Calculated properties

monoclinic ordered WS₀.₇₅Se₁.₂₅ (Cm, No. 8), ε_[010] = +3%, uniaxial
functional: PBE0@PBE
calculated min. direct gap: 2.462 eV

cubic Sb₂Ti₂O₇ (Fd-3m, No. 227)
functional: RPBE
calculated min. direct gap: 1.990 eV

rhombohedral barium titanium oxide, ε_[0001] = -0.5%, uniaxial
functional: PBEsol0
calculated min. direct gap: 5.185 eV
experiment: unstrained BaTiO3 (tetragonal, P4mm): smallest direct gap = 3.05 eV (single crystal, 298 K, from k^2 extrapolation, optical absorption edge)

Li2TaNbO6 (R-3)
functional: r2SCAN
calculated min. direct gap: 3.368 eV

α-gallia (R-3c, No. 167)
functional: PBE+D3(BJ)
calculated min. direct gap: 2.996 eV
experiment: smallest direct gap = 5.3 eV (α (corundum))

monoclinic ScGaO₃ (Cm, No. 8), (010) in-plane biaxial strain of -2.4%
functional: r2SCAN+D3(BJ)
calculated min. direct gap: 3.730 eV

orthorhombic Ge₃HfO₈ (Immm, No. 71)
functional: HSE06@PBE
calculated min. direct gap: 3.377 eV

rhombohedral ordered Ge₁.₅Si₁.₅N₄ (R-3m, No. 166), (0001) in-plane biaxial strain of +0.5%
functional: HSE06@PBE
calculated min. direct gap: 2.796 eV

Zn8S5Se3 (P3m1)
functional: HSE06@PBE
calculated min. direct gap: 2.635 eV

InGaAl2N4 (Pm), +2% biaxial strain in the (001) plane, other dimensions held
functional: PBE
calculated min. direct gap: 1.434 eV

trigonal ordered MgBr₁.₅I₀.₅ (P3m1, No. 156), ε_[11-20] = +3%, uniaxial
functional: LDA
calculated min. direct gap: 2.649 eV

trigonal ordered GaP₀.₅As₀.₅ (P3m1, No. 156)
functional: HSE06
calculated min. direct gap: 1.605 eV
experiment: GaP0.5As0.5 (alloy, F-43m): smallest direct gap = 2.04 eV (polycrystal, 1e+17 carriers per cm³, 300 K, electroreflectance)